Simulation summary

When Bi2Ti2O7 in P21 (temperature: 300) is calculated with PET-MAD, anharmonic (SCPH), on a structure that the potential relaxed and DFT didn't, the minimum static SCPH frequency in the supercell at 300 K with a machine-learning interatomic potential is 32 cm⁻¹, the static frequency of the softest cell-doubling mode at 300 K (SCPH, machine-learned potential) is 33 cm⁻¹, the static frequency of the lowest Γ-point optical phonon, if polar, at 300 K from SCPH with a machine-learned potential is 32 cm⁻¹, the degree of anharmonicity at 300 K with zero-point vibrations included (SCPH, ML potential) is 0.29, the vibrational free energy at 300 K from SCPH with a machine-learned potential is 25.6 meV/atom and the temperature above which the structure is dynamically stable by SCPH with a machine-learning interatomic potential is 0.0 K.

We ran PET-OMAD, anharmonic (SCPH), on a structure that the potential relaxed and DFT didn't on Ag2Mg7Cd4I18Br6 in P312 (temperature: 300) and found that its minimum static SCPH frequency in the supercell at 300 K with a machine-learning interatomic potential is 9 cm⁻¹, its static frequency of the softest cell-doubling mode at 300 K (SCPH, machine-learned potential) is 9 cm⁻¹, its static frequency of the lowest Γ-point optical phonon, if polar, at 300 K from SCPH with a machine-learned potential is 15 cm⁻¹, its degree of anharmonicity at 300 K with zero-point vibrations included (SCPH, ML potential) is 0.41, its vibrational free energy at 300 K from SCPH with a machine-learned potential is -69.4 meV/atom and its anharmonicity measure σ^A at 300 K without zero-point motion (SCPH, machine-learned potential) is 0.40.

We ran PET-OMAD, anharmonic (SCPH), on a structure that the potential relaxed and DFT didn't on Sc2ZnB6 in P6/mmm (temperature: 300) and found that its minimum static SCPH frequency in the supercell at 300 K with a machine-learning interatomic potential is 77 cm⁻¹, its static frequency of the softest cell-doubling mode at 300 K (SCPH, machine-learned potential) is 82 cm⁻¹, its degree of anharmonicity at 300 K with zero-point vibrations included (SCPH, ML potential) is 0.21, its vibrational free energy at 300 K from SCPH with a machine-learned potential is 66.4 meV/atom, its temperature above which the structure is dynamically stable by SCPH with a machine-learning interatomic potential is 0.0 K and its anharmonicity measure σ^A at 300 K without zero-point motion (SCPH, machine-learned potential) is 0.19.

We ran PET-MAD, anharmonic (SCPH), on a structure that the potential relaxed and DFT didn't on ordered Sc0.5Al0.5N in Pna21 (temperature: 300) and found that its minimum static SCPH frequency in the supercell at 300 K with a machine-learning interatomic potential is 94 cm⁻¹, its static frequency of the softest cell-doubling mode at 300 K (SCPH, machine-learned potential) is 105 cm⁻¹, its static frequency of the lowest Γ-point optical phonon, if polar, at 300 K from SCPH with a machine-learned potential is 161 cm⁻¹, its degree of anharmonicity at 300 K with zero-point vibrations included (SCPH, ML potential) is 0.19, its vibrational free energy at 300 K from SCPH with a machine-learned potential is 66.8 meV/atom and its temperature above which the structure is dynamically stable by SCPH with a machine-learning interatomic potential is 0.0 K.

We ran PET-OMAD, anharmonic (SCPH), on a structure that the potential relaxed and DFT didn't on Tl2RhIrS4 in P-3m1 (temperature: 300) and found that its minimum static SCPH frequency in the supercell at 300 K with a machine-learning interatomic potential is 13 cm⁻¹, its static frequency of the softest cell-doubling mode at 300 K (SCPH, machine-learned potential) is 13 cm⁻¹, its degree of anharmonicity at 300 K with zero-point vibrations included (SCPH, ML potential) is 0.22, its vibrational free energy at 300 K from SCPH with a machine-learned potential is -27.8 meV/atom, its temperature above which the structure is dynamically stable by SCPH with a machine-learning interatomic potential is 0.0 K and its anharmonicity measure σ^A at 300 K without zero-point motion (SCPH, machine-learned potential) is 0.21.

We ran PET-OMAD, anharmonic (SCPH), on a structure that the potential relaxed and DFT didn't on Ag2Mg5Cd3I12Br6 in P321 (temperature: 300) and found that its minimum static SCPH frequency in the supercell at 300 K with a machine-learning interatomic potential is 12 cm⁻¹, its static frequency of the softest cell-doubling mode at 300 K (SCPH, machine-learned potential) is 12 cm⁻¹, its static frequency of the lowest Γ-point optical phonon, if polar, at 300 K from SCPH with a machine-learned potential is 22 cm⁻¹, its degree of anharmonicity at 300 K with zero-point vibrations included (SCPH, ML potential) is 0.41, its vibrational free energy at 300 K from SCPH with a machine-learned potential is -68.7 meV/atom and its temperature above which the structure is dynamically stable by SCPH with a machine-learning interatomic potential is 0.0 K.

When CaCd(CN2)2 in R-3m (temperature: 300) is calculated with PET-OMAD, anharmonic (SCPH), on a structure that the potential relaxed and DFT didn't, the minimum static SCPH frequency in the supercell at 300 K with a machine-learning interatomic potential is 23 cm⁻¹, the static frequency of the softest cell-doubling mode at 300 K (SCPH, machine-learned potential) is 23 cm⁻¹, the static frequency of the lowest Γ-point optical phonon, if polar, at 300 K from SCPH with a machine-learned potential is 41 cm⁻¹, the degree of anharmonicity at 300 K with zero-point vibrations included (SCPH, ML potential) is 0.25, the vibrational free energy at 300 K from SCPH with a machine-learned potential is 67.6 meV/atom and the temperature above which the structure is dynamically stable by SCPH with a machine-learning interatomic potential is 0.0 K.

We ran PET-MAD, anharmonic (SCPH), on a structure that the potential relaxed and DFT didn't on KBa2SrTi2Ta2O12 in P-4m2 (temperature: 300) and found that its minimum static SCPH frequency in the supercell at 300 K with a machine-learning interatomic potential is 66 cm⁻¹, its static frequency of the softest cell-doubling mode at 300 K (SCPH, machine-learned potential) is 66 cm⁻¹, its degree of anharmonicity at 300 K with zero-point vibrations included (SCPH, ML potential) is 0.24, its vibrational free energy at 300 K from SCPH with a machine-learned potential is 25.9 meV/atom, its temperature above which the structure is dynamically stable by SCPH with a machine-learning interatomic potential is 0.0 K and its anharmonicity measure σ^A at 300 K without zero-point motion (SCPH, machine-learned potential) is 0.22.